DFT results

Q: What does TPSS give for CdZrSi2O7 in C2 (-3% uniaxial strain along [100])?
A: The calculated band gap is 4.0 eV.